Simulation summary

We ran HSE06+D3(BJ) on CuOI (#33) (remark: without LO-TO splitting) and found that its highest phonon wavenumber at q = 0 (without LO–TO splitting) is 710 cm-1.
When Sc2GeS4 (#227) is calculated with SevenNet-0 (machine-learned potential) (remark: without LO-TO splitting), the highest phonon wavenumber at q = 0 (without LO–TO splitting) is 303 cm-1.